First-principles data

Compound & Space group & Case & Theory & Calculated optical absorption edge minus bandgap [eV] & Refractive-index anisotropy at 1064 nm \\
\hline
Cs4Sb2IBrCl10 & P4/mmm & gap: HSE06, wavelength: 1064, thickness: 500 & an independent-particle absorption spectrum (r2SCAN, shifted to HSE06's gap) & 0.20 & 0.261 \\